DFT results

Calculations on MoSeTe (R3m, No. 160) (applied [1-100]–[11-20] shear of +4.5%) with PBE+D3(BJ) yield a theoretical band gap of 0.54 eV.

With LDA+SOC, we obtain for Hf2ZrSe3Te3 (P3m1) (+1% biaxial strain in the (0001) plane, other dimensions held) a theoretical band gap of 0.00 eV.

Calculations on MnMgOS (Cm, No. 8) with PBE yield a density of 3.326 g/cm3, an average distance from each atom to its closest neighbor of 2.105 angstrom, a unit cell dimension a of 6.197 angstrom, a b lattice parameter of 3.552 angstrom, a cell parameter along the c axis of 5.776 angstrom and a β (conventional cell) of 91.22 °.

With PBE, we obtain for InB5P6 (Cm, No. 8) a density of states within about 0.4 eV of the Fermi energy of 0.087 states/eV per atom.